First-principles data

We ran LAK on V_H⁰ in a sheet of H₂LiN (48-atom supercell) and found that its electron affinity χ is 3.0 eV.